First-principles data

Task: estimate the HSE06 hybrid DFT result for a Pb substitutional on Zr (PbZr) in AlB2-type ZrB2 (1 in every 8 substituted).
Answer: density of states within about 0.4 eV of the Fermi energy 0.122 states/eV per atom

Task: estimate the r2SCAN meta-GGA result for Ir substituting for Pt in L10 NiPt in P4/mmm (1 in 16).
Answer: density of states within about 0.4 eV of the Fermi energy 1.009 states/eV per atom, spin polarisation of the electronic states near the Fermi level -55.92 %, net spin magnetisation per cell 21.61 Bohr magnetons and maximum spin magnetic moment on a single atom 0.985 Bohr magnetons

Q: What does r2SCAN meta-GGA give for a Ga substitutional on Cd (GaCd) (site 3 of 6) in Cd3SSe2 in P3m1, #156 (1 in every 18 substituted)?
A: The unit cell dimension a is 4.284 Å, the unit-cell parameter c is 20.90 Å, the ⟨d⟩ from the doped site to its 4 NNs is 2.441 Å and the ΔV/V (per-atom volumes) is -0.123 %.

Q: What does r²SCAN+rVV10 give for K2H2FeOF5 in C2/c?
A: The maximum spin magnetic moment on a single atom is 4.145 Bohr magnetons.

Task: estimate the HSEsol result for ordered TlBr0.8I0.2 in C2/m, #12.
Answer: theoretical lowest direct bandgap 2.827 eV

Q: What does GGA-PBEsol give for a neutral Al vacancy (VAl) (site 2 of 2) in ordered In0.25Al0.75N in Amm2, #38 (calculated in a cell of 32 atoms)?
A: The theoretical largest gap near E_F is 1.100 eV and the theoretical HOMO-LUMO gap is 0.000 eV.

Q: What does HSE06 hybrid DFT give for a (0 0 1) slab of layered perovskite K2NiF4 (slab thickness = 19.4 Å) (remark: not the ground state)?
A: The surface energy σ is 0.19 J/m2.

Task: estimate the HSE12s result for Lu substituting for Y (next to 1 As, 2 P and 3 Te) in Y8AsP3Te4 in R-3m (1 in 16).
Answer: density of states within about 0.4 eV of the Fermi energy 0.316 states/eV per atom

Q: What does MVS give for a neutral Zr-on-Hf antisite defect (ZrHf) in hafnium zirconium carbide Hf2Zr2C3 in P-1, #2 (calculated in a cell of 28 atoms)?
A: The density of states within about 0.4 eV of the Fermi energy is 0.307 states/eV per atom.

Q: What does HSE06 hybrid DFT give for the (11-20) surface of SrMgZn2Ge2 in P-3m1 (8.6 Å film) (remark: doubtful: it includes the strain energy of another functional's geometry)?
A: The surface energy σ is 0.62 J/m2.

Task: estimate the r2SCAN meta-GGA result for Ge substituting for Si (site 2 of 3) in Y2Ir3AuSi4 in C222 (1 in 12).
Answer: density of states within about 0.4 eV of the Fermi energy 0.474 states/eV per atom

Task: estimate the PBE0-1/3 result for a Sr substitutional on Eu (SrEu) in potassium europium palladium oxide KEuPdO3 in C2/m, #12 (1 in every 6 substituted).
Answer: theoretical largest gap near E_F 1.860 eV, theoretical HOMO-LUMO gap 1.294 eV, net spin magnetisation per cell 29 Bohr magnetons and maximum spin magnetic moment on a single atom 5.966 Bohr magnetons

Q: What does vdW-DF2 give for the barium nickel bismuth oxide Ba2NiBiO6 in I4/mmm, #139?
A: The theoretical energy gap is 0.00 eV.

Task: estimate the HSE03 result for a neutral N vacancy (next to 3 Hf and 1 Ti) in HfTiN2 in R3m (28-atom cell).
Answer: density of states within about 0.4 eV of the Fermi energy 0.305 states/eV per atom

Task: estimate the HSE06 hybrid DFT result for Sr substituting for Rb in Rb2TeO2F4 in I4/m (1 in 8) (remark: doubtful: it includes the strain energy of another functional's geometry).
Answer: substitutional energy -0.68 eV

Task: estimate the HSE12 result for La4Ru4SnGeSi2 in I4mm, #107.
Answer: density of states within about 0.4 eV of the Fermi energy 0.540 states/eV per atom

Task: estimate the HISS result for a (11-20) slab of scandium indium gallium nitride ScIn3GaN5 in R3m, #160 (slab thickness = 6.9 Å) (remark: doubtful: it includes the strain energy of another functional's geometry).
Answer: surface energy σ 1.56 J/m2

Q: What does GGA-PBEsol give for the scandium manganese gallium carbide Sc2Mn2Ga2C in C2/m, #12?
A: The cell volume per atom is 14.1 Å³/atom.

Task: estimate the r2SCAN meta-GGA result for a (0 1 0) slab of calcium gold tin nitride Ca4AuSnN2 in Amm2, #38 (slab thickness = 7.0 Å).
Answer: nearest-neighbor distance averaged over all atoms 2.378 Å, distance between the top and bottom atomic planes of the slab 5.649 Å and shortest interatomic distance d_min 2.159 Å

Q: What does HISS give for a (0 1 0) slab of SrSbS2I in P21/m, #11 (slab thickness = 7.9 Å) (remark: doubtful: it includes the strain energy of another functional's geometry)?
A: The surface energy σ is 0.27 J/m2.

Task: estimate the GGA-PBEsol result for a Co substitutional on Si (CoSi) in β-ZrSi (1 in every 12 substituted).
Answer: density of states within about 0.4 eV of the Fermi energy 0.475 states/eV per atom

Task: estimate the HSE06 hybrid DFT result for Ir substituting for Ni (site 2 of 7) in PdNi7Ge4 in Pm (1 in 14).
Answer: density of states within about 0.4 eV of the Fermi energy 0.263 states/eV per atom

Task: estimate the HSEsol result for the (100) surface of SrIr2In2 in P4/nmm (4.5 Å film).
Answer: density of states within about 0.2 eV of the Fermi energy 0.307 states/eV per atom

Q: What does r²SCANh give for Cs2Mg2KTlTe4 in Cm, #8?
A: The theoretical energy gap is 2.50 eV.